{"formula": "gaseous Nb(tBu)F4", "case": "name: (tert-butyl)tetrafluoroniobium", "xc": "ωB97M-V//ωB97X-D3(BJ)", "Nb 4d share of the extra electron's orbital in the relaxed anion [%]": 76, "F 2p share of the extra electron's orbital in the relaxed anion [%]": 15, "share of the extra electron's orbital in the relaxed anion that lies outside the free atoms' occupied shells [%]": 7, "root-mean-square radius of the extra electron's orbital in the relaxed anion [Å]": 1.3}